## Hg1 Sn8 (201) (Pmm2)
r²SCAN+rVV10 results
remark: may be polar
surface formation energy: 0.68 J m⁻²